formula, symmetry, functional, E_form [eV atom⁻¹]
RbNbBr6, F-43m, r2SCAN+rVV10, -1.26